crystal; space group; system; theory; result; experiment
rhombohedral ScNb3Co8; R3m; -; MACE-MPA-0 (machine-learned potential); B_0 194 GPa; -
MnAg2Sn; Fm-3m; -; OFR2; "density of electronic states g(E) within roughly 0.2 eV on either side of the Fermi level 0.293 states/eV per atom; average band velocity magnitude at E_F 7.893 10⁵ m/s; spin polarization near the Fermi level -30.76 %; largest atomic spin magnetic moment 4.013 μ_B"; -
Pb3O4; Pbam; -0.5% uniaxial strain along [100]; SOGGA11; m_e* 0.56 m_0; -
WMoRuCo3; R3m; -; PBEsol+DMFT; "largest long-lived d-shell local moment in the paramagnetic state 0.452 μ_B; maximum equal-time d-shell moment 1.804 μ_B; quasiparticle mass renormalisation 1.504"; -
trigonal Zr2SnS6; P-3m1; -1.2% biaxial strain in the (0001) plane; rev-vdW-DF2; cell volume per atom 22.2 Å3/atom; -
monoclinic PdFe8Pt3; P2/m; -; HSE; calculated E_g 0.00 eV; -
orthorhombic ordered Ba0.25Ca0.75O; Cmmm; -; mBEEF; m_e* 0.61 m_0; -
monoclinic C25H23NSe; C2; -; HSE06+D3(BJ); calculated E_g 2.59 eV; -
monoclinic Rb2K2AgAuP2; Pm; +1.5% biaxial strain in the (010) plane; M06; calculated E_g 2.41 eV; -
GeSe2; I-42d; at 2 GPa; r2SCANh; calculated E_g 2.31 eV; GeSe2 (amorphous) at ambient pressure: optical gap 2.1 eV (298 K)
rhombohedral ordered Mg0.25Cd0.75Se0.25Te0.75; R3m; -; GGA-PBEsol; "lattice constant a 4.504 Å; length of lattice vector c 44.02 Å; calculated density 5.303 g/cm3; average nearest-neighbour interatomic distance 2.738 Å"; -
monoclinic HfO2; P21/c; +1.5% shear strain between [010] and [001]; HSE; m_e* 1.36 m_0; -
Hf3Ga3Al2; Pmmm; -; r2SCAN+SOC; density of electronic states g(E) within roughly 0.2 eV on either side of the Fermi level 0.432 states/eV per atom; -
zinc-blende MgTe; -; -0.5% biaxial strain in the (110) plane; GGA-PBEsol; "E_strain 0.296 meV/atom; average in-plane stress (tensile positive) -0.276 GPa"; -
NiCu2Mn2O6; R3; -; AM05; largest atomic spin magnetic moment 2.620 μ_B; -
cubic LiTiCoSn; F-43m; -; HSE; "elastic stiffness c44 84.37 GPa; Poisson's ratio (Voigt–Reuss–Hill average) 0.259; polycrystalline longitudinal sound velocity 5.864 km s⁻¹; polycrystalline shear wave velocity 3.345 km s⁻¹; Θ_D (elastic) 462.7 K"; -